Computed values

InGaZnO$_4$ (amorphous, low density, 4.75 g/cm³), In atom (bonded to 6 O; to 5 O without the defect; 3.37 Å from the defect) at interstitial H (charge -1; as a hydroxyl; nearest metals Ga at 2.4 Å, Ga at 2.5 Å, Zn at 2.5 Å, Zn at 3.2 Å and In at 3.4 Å); HSE06 on r2SCAN geometries (remark: such values missed their lab check, which had only other elements; a learned potential made the glass; metals trap two of the electrons, and in HSE06 such forms are almost never as stable as charge +1; includes a lasting rearrangement of the glass); quadrupole coupling C_Q of ¹¹⁵In 285 MHz